Computed values

## α-zirconium nitride iodide (space group Pmmn)
r2SCAN+rVV10 results
density: 5.28 g/cm³
energy above competing phases: -129 meV/atom
cohesive energy: 5.72 eV/atom
experiment: density 5.31 g/cm³ (FeOCl type, X-ray density, X-ray powder diffraction)

## rhombohedral Sn₃OsWO₄ (space group R3m)
r2SCAN+rVV10 results
density: 8.75 g/cm³
energy above competing phases: 150 meV/atom
cohesive energy: 5.55 eV/atom

## delafossite CuCoO₂
r2SCAN+U results
density: 6.54 g/cm³
energy above competing phases: -11 meV/atom

## orthorhombic LiTiNSe (space group Pmmn)
r2SCAN+rVV10 results
density: 4.30 g/cm³
energy above competing phases: -22 meV/atom